Calculated properties

| Formula | Space group | Case | Theory | Remark | Result |
|---|---|---|---|---|---|
| dititanium nitride | P4_2/mnm | Br_{i} diffusion, in the fastest direction, along [001], under 1 bar each of HBr and H2, as if the solution stayed dilute and no compound formed | RPBE + harmonic transition-state theory on rescaled r2SCAN geometries and vibrations | not checked against measurements; the small cell strains the saddle, raising its energy; one saddle of the network is mostly a move of host atoms, with an assumed prefactor; rough, as the barrier is comparable to kT | log10 of the permeability in atoms/(m s) (100 °C) -49.5; log10 of the permeability in atoms/(m s) (400 °C) -20.2; log10 of the permeability in atoms/(m s) (800 °C) -6.5 |
| ferroelectric orthorhombic hafnium(IV) oxide | - | defect pair of an Al-for-Hf substitution and an Y-for-Hf substitution, charge -1, spin 1/2, about C1 symmetry, nucleus: Hf with 7 O at 2.02 to 2.29 Å, 2.29 Å from the atom with the most spin | r2SCAN on HSE06 geometries | this charge is never the stable one; the electron may be partly the host's own; the isotropic part lacks core polarization | isotropic ¹⁷⁷Hf hyperfine coupling a -9.39 MHz; axial ¹⁷⁷Hf hyperfine coupling b (A∥ = a + 2b) -0.26 MHz |
| w-aluminium nitride | - | defect pair of a Si-for-Al substitution and a native N interstitial, charge +1, spin 1/2, about Cs symmetry | r2SCAN on HSE06 geometries | - | net spin on all the Al atoms 0.05 electrons; net spin on all the N atoms 0.94 electrons; net spin on all the Si atoms 0.01 electrons |
| N on O's site with added H near the interface of amorphous Al2O3 on amorphous In3GaZn2O8 | - | 6.9 Å into the amorphous In3GaZn2O8 from interface 1 | HISS | one site in one model; includes a wider rearrangement of the stack; an unsure charge correction; its depth differs with its charge; not checked against measurements | binding energy (positive if bound) relative to a free H atom (charge +5 before and after) 4.19 eV; binding energy (positive if bound) relative to a free H atom (Fermi level at the VBM of amorphous In3GaZn2O8) 6.17 eV; binding energy (positive if bound) relative to a free H atom (Fermi level at mid-gap of amorphous In3GaZn2O8) 4.57 eV |
| diamond cubic elemental silicon | - | defect pair of a Ga substitutional and a Pt substitutional, charge -1 | r²SCAN | such values missed their lab check; the ground state's spin is unsure; one k-point can split like atoms by about 0.3 eV; the frozen core may make Si's shifts 10 to 20% too large | initial-state Si 2p binding-energy shift from the perfect crystal (mean over 2 atoms 4.0 Å from the defect's centre) -0.40 eV; initial-state Si 2p binding-energy shift from the perfect crystal (mean over 2 atoms 4.1 Å from the defect's centre, the lower in value of 2 sorts there) -0.41 eV; initial-state Si 2p binding-energy shift from the perfect crystal (one atom 4.1 Å from the defect's centre, the higher in value of 2 sorts there) -0.33 eV; initial-state Si 2p binding-energy shift from the perfect crystal (one atom 4.7 Å from the defect's centre, the lower in value of 2 sorts there) -0.31 eV; initial-state Si 2p binding-energy shift from the perfect crystal (mean over 2 atoms 4.7 Å from the defect's centre, the higher in value of 2 sorts there) -0.20 eV |
| C-type yttrium sesquioxide | - | defect pair of a Ge-for-Y substitution and a N-for-O substitution, charge -1, spin 1/2, on the Y site with 6 O at a mean 2.28 Å, about C1 symmetry, nucleus: O with 1 Ge at 1.91 Å and 3 Y at 2.32 to 2.40 Å, 1.91 Å from the atom with the most spin | DD-PBE0 on HSE06 geometries | this charge is never the stable one | isotropic ¹⁷O hyperfine coupling a -59.9 MHz; axial ¹⁷O hyperfine coupling b (A∥ = a + 2b) -12.6 MHz; quadrupole coupling eQVzz/h of ¹⁷O -4.12 MHz; net spin on the atom (in its Voronoi cell) 0.078 electrons |
| amorphous InGaZnO_x (In/Ga/Zn molar ratio 5/1/3) | - | In atom (with a share of the trapped electrons; neighbours O at 2.17, 2.20, 2.25 and 2.36 Å; nearest metal Ga at 2.66 Å; 4.73 Å from the defect) at an O vacancy holding one H (charge -1; as H on metal; the missing O was bonded to 1 In, 1 Ga and 1 Zn; nearest metals Zn at 1.5 Å, In at 2.1 Å, Ga at 2.5 Å, Zn at 3.3 Å and Zn at 3.4 Å) | HSE06 on r2SCAN geometries | such values missed their lab check, which had only other elements; a learned potential made the glass; it may ionize in a larger cell; metals trap two of the electrons, and in HSE06 such forms are almost never as stable as charge +1; the sign means little, as η is near 1 | quadrupole coupling C_Q of ¹¹⁵In -314 MHz; field-gradient asymmetry η 0.90 |
| amorphous InGaZnO_x (In/Ga/Zn molar ratio 1/2/1) | - | O atom (bonded to 2 Ga and 1 Zn; 3.84 Å from the defect) at an O vacancy (charge +2; the missing O was bonded to 2 In, 1 Ga and 1 Zn; nearest metals Ga at 2.1 Å, In at 2.3 Å, Zn at 2.6 Å, In at 3.1 Å and Zn at 3.3 Å) | r²SCAN | such values missed their lab check; a learned potential made the glass; the sign means little, as η is near 1 | quadrupole coupling C_Q of ¹⁷O -4.79 MHz; field-gradient asymmetry η 0.98 |
| amorphous InGaZnO_x (In/Ga/Zn molar ratio 4/1/1) | - | O atom (bonded to 3 In at 2.04 to 2.23 Å), defect-free, quenched sample 6 | HSE06 on r2SCAN geometries | such values missed their lab check; a learned potential made the glass | quadrupole coupling C_Q of ¹⁷O 5.52 MHz |
| Cu substituting for Si at the (114)[1-10] symmetric tilt grain boundary in C11b MoSi2 | - | one solute atom per 0.81 nm² | RPBE | not checked against measurements; the fracture surfaces are metastable | Rice-Wang change in the work of separation per solute atom (negative if embrittling) (solute left where the cleavage finds it) 0.46 eV |
| a single Rh adatom at a close-packed step of Ag(100) | - | - | transition-state theory on RPBE with r2SCAN+rVV10's prefactor | the same calculation in r2SCAN+rVV10 missed its lab check on barriers; the adatom is metastable, as it's lower once it enters or rearranges the surface | rate per path of descending the step by a hop (25 °C) 2.1e-06 s⁻¹; rate per path of descending the step by a hop (100 °C) 0.0098 s⁻¹; rate per path of descending the step by a hop (250 °C) 150 s⁻¹; rate per path of descending the step by a hop (400 °C) 32000 s⁻¹ |
| amorphous In-Zn oxide (In:Zn = 2:1) | - | O atom (bonded to 3 In; to 4 In without the defect; 2.76 Å from the defect) at an O vacancy holding one H (charge +1; as H on metal; the missing O was bonded to 3 In; nearest metals In at 1.7 Å, In at 2.0 Å, In at 3.3 Å, Zn at 3.5 Å and In at 3.6 Å) | r²SCAN | such values missed their lab check; a learned potential made the glass; includes a lasting rearrangement of the glass | quadrupole coupling C_Q of ¹⁷O 4.68 MHz; field-gradient asymmetry η 0.29 |
| gaseous MgCp(NEt2) | - | name: (cyclopentadienyl)(diethylamido)magnesium | ωB97M-V//ωB97X-D3(BJ) | - | change in the cation's energy on relaxing from the neutral's geometry -0.23 eV |
| amorphous In-Ga-O with In:Ga = 2:1 | - | In atom (bonded to 6 O at 2.11 to 2.26 Å), defect-free, quenched sample 8 | HSE06 on r2SCAN geometries | such values missed their lab check, which had only other elements; a learned potential made the glass | quadrupole coupling C_Q of ¹¹⁵In 120 MHz |
| amorphous In-Ga-Zn oxide (In:Ga:Zn = 2:3:1) | - | O atom (bonded to 2 In, 1 Ga and 1 Zn; 2.60 Å from the defect) at an O vacancy with one H 5.5 Å away (charge +1; as H on metal; the missing O was bonded to 1 In and 2 Ga; the metals nearest to the vacant site are Ga at 1.8 Å, Ga at 2.1 Å, In at 2.3 Å, Ga at 2.8 Å and Ga at 3.3 Å) | r²SCAN | not checked against measurements; a learned potential made the glass; without the cell's charged background, about 0.2 eV higher per unit of positive charge; with the core hole its sign may differ | initial-state O 1s binding-energy shift (relative to its element's mean in the defect-free film) 0.32 eV; initial-state O 1s binding-energy shift (relative to the same atom without the defect) 0.06 eV |
| reaction Si2H6* → 2 SiH3* on Ru/Si-terminated CsCl-type RuSi(110) precovered with 3.1 PF3 per nm² | - | 0.97 nm² cell | r2SCAN+rVV10//rev-vdW-DF2 | the same calculation in rev-vdW-DF2 missed its lab check on clean surfaces' barriers; an adsorbate has partly split; it may split as it lands; the barrier may be too low, as DFT didn't follow the whole path | activation barrier from the adsorbed reactant 1.08 eV |
| amorphous Ga-Zn-O with Ga:Zn = 1:2 | - | Zn atom (bonded to 4 O; 3.89 Å from the defect) at an O vacancy (charge 0; the missing O was bonded to 1 Ga and 3 Zn; nearest metals Zn at 1.4 Å, Ga at 1.7 Å, Zn at 2.5 Å, Zn at 2.7 Å and Zn at 2.8 Å) | HSE06 on r2SCAN geometries | such values missed their lab check; a learned potential made the glass | quadrupole coupling C_Q of ⁶⁷Zn -20.2 MHz |
| alpha-aluminum(III) oxide | - | defect pair of a C-for-Al substitution and a C-for-O substitution, in its lowest form at each charge | r²SCAN | not checked against measurements | transition level above valence band (-1/-3) 4.83 eV; pressure coefficient of the transition level's height above the valence band (-1/-3) 37 meV/GPa; pressure coefficient of the transition level's depth below the conduction band (-1/-3) 13 meV/GPa |
| low-cristobalite SiO2(101) (single-silanol coverage: 4.9 nm⁻²) | - | band of the O-H stretch of hydrogen-bonded OH bonded to Si (the higher in wavenumber of 2 such; one mode per cell) at the reacting site after the step Hf-O-H* + InMe3 → Hf-O-InMe2* + CH4 (earlier: HfCl4 binds at O-H and loses Cl as HCl, then H2O replaces the grafted group's Cl with OH, releasing HCl (three times)), 1.6 nm² cell | r2SCAN+rVV10 | such values missed their lab check in r2SCAN+rVV10; the product may have lower forms | harmonic wavenumber 3415 cm-1; harmonic wavenumber with D in place of H 2493 cm-1 |
| HfZrO4 | P21 | Rh on Hf's site, an ordered alloy | DD-RSH-CAM | a further charge may be stable | lowest stable charge -5 e |
| adsorbate-free W (110) facet | - | C atom (bonded to 3 C, and to W of the surface) of intact adsorbed benzaldehyde, coverage 0.88 per nm² | r2SCAN ΔSCF on r2SCAN+rVV10 geometries | its lab check passed, but had no case like this | core-level C 1s binding energy (from the Fermi level, calibrated to one measured line) 284.53 eV |
| bare wurtzite ZnO(10-10) | - | reaction Ti(OiPr)4 → Ti(OiPr)3* + OiPr* (dissociative adsorption), 1.34 nm² cell | HSE06-D3(BJ)//r2SCAN+rVV10 | not checked against measurements | adsorption energy before reaction (negative if bound) -3.77 eV; reaction energy (from the separated reactants to the product) -2.93 eV; reaction energy (from the separated reactants to the product, at the best site found) -3.50 eV |
| gaseous SeH(NH2) | - | name: amidohydridoselenium | G0W0@ωB97X-D3(BJ)//ωB97X-D3(BJ) | not checked against measurements | binding energy of occupied level 6 (counted from the highest, with levels of like energy grouped) 22.0 eV; binding energy of occupied level 7 (counted from the highest, with levels of like energy grouped) 27.7 eV |
| antiparallel two-layer stack with HfS2 below, MgCl2 above and atomic planes ordered AbC AcB from the bottom up | - | sites lettered from the bottom, anions in capitals, strained to a common lattice | rev-vdW-DF2 | not checked against measurements | valence band maximum relative to the vacuum above -6.440 eV; conduction band minimum relative to the vacuum above -5.242 eV |